Calculated properties

With PBEsol, we obtain for monoclinic Na2AlBS4 (C2, no. 5) a unit-cell edge length a of 8.694 Å, a lattice parameter b of 8.155 Å, a unit-cell edge length c of 6.146 Å, a crystal density of 2.286 g cm⁻³, a mean distance to the closest neighbouring atom of 2.189 Å and an average nearest-neighbor distance around Na (CN = 4) of 2.787 Å.

With HSE06, we obtain for a (010)-oriented surface of triclinic Cu3Nb2O8 (P-1, no. 2) (4.8 Å slab) (remark: not the ground state) a net spin moment of 0.23 μB/atom.

Calculations on a neutral vacant Ca site in cubic CaGa2O4 (Fd-3m, no. 227) (28-atom cell, μ_i = μ_i(pure element)) with MACE-MPA-0 (machine-learned potential) yield a defect formation energy of 7.84 eV.

With HSE06, we obtain for the (100) surface of NaAgN2O4 (Fdd2) (5.8 Å film) (remark: doubtful: the cells may differ in a second way, such as a distortion that only some of them made, so their differences needn't come from the stated change) an electron affinity χ of 2.94 eV.

Calculations on a (100)-oriented surface of orthorhombic Pb3Sn2SeTe4 (Imm2, no. 44) (4.5 Å slab) with r2SCAN yield a theoretical minimum vertical band gap of 1.136 eV.

Calculations on Zn substituting for Cd in a sheet of CdI2 (1 in 16) with r2SCAN yield a unit-cell edge length a of 4.288 Å, a z_max − z_min of the atomic positions of 3.446 Å, a ⟨d_NN⟩ (dopant site, 6-fold coordination) of 2.889 Å and a relative change in area per atom of -0.592 %.

Calculations on monoclinic Cs2AcLaS4 (P2/m, no. 10) with r2SCAN yield a unit-cell edge length a of 7.633 Å, a lattice parameter b of 4.406 Å and a unit-cell edge length c of 8.493 Å.

With r2SCAN, we obtain for the (010) surface of AlNbO4 (C2/c) (15.1 Å film) a surface energy per unit area of 1.68 J m⁻².

With r2SCAN, we obtain for tetragonal Zr2AgAl2 (P4/mbm, no. 127) an electronic DOS in a window of about ±0.2 eV centered on the Fermi energy of 0.408 states/eV per atom.

With r2SCAN, we obtain for Cd substituting for Al in Heusler TaCo2Al (1 out of 8) (remark: doubtful) a spin polarization near the Fermi level of 89.62 %.

With LDA, we obtain for Ba substituting for La (site 2 of 2) in α-La2W2O9 (1 out of 4) a total magnetization of the cell of 1 μ_B and a maximum atom-resolved spin moment of 0.442 μ_B.

With r²SCAN+D3(BJ)-ATM, we obtain for N substituting for O (next to 2 Cd, 1 Ga and 1 In) in monoclinic CdInGaO4 (Cm, no. 8) (1 out of 16) a total magnetization of the cell of 1 μ_B and a maximum atom-resolved spin moment of 0.638 μ_B.